Computed values

r2SCAN+rVV10 predicts that K2Na4Ca18O21 (P-3m1) has an average volume per atom of 14.6 Å³/atom.
r2SCAN predicts that Pd2Cd2Al (I4/mmm) has a ΔH_f of -0.59 eV/atom.
r2SCAN gives Ca2GaTaO6 (P2_1/c) a mass per unit volume of 6.18 g/cm³, an energy above the lowest-energy combination of other phases of -18 meV per atom and a cohesive energy of the solid of 6.25 eV/atom.
r2SCAN gives Ca2DyTaO6 (R3) a high-frequency relative permittivity of 3.78, a frequency of the softest optical mode at the Brillouin-zone center of 122 cm⁻¹ and a frequency of the highest optical mode at the Γ point (LO–TO splitting included) of 742 cm⁻¹.
r2SCAN+rVV10 gives Li3SiTe3 (P-31m) a bulk modulus B of 17 GPa.
HSE06 predicts that Heusler Cu2TiIn has a net spin moment of 0.04 μB/atom.
r2SCAN predicts that the (110) surface of BeSiAs2 (Pna21) has a γ_surf of 0.72 J m⁻².
a fit to the RPA's screening (on r2SCAN's bands) predicts that TlCd3TiTa3O14 (R-3m) has an inverse screening radius of 1.39 Å⁻¹.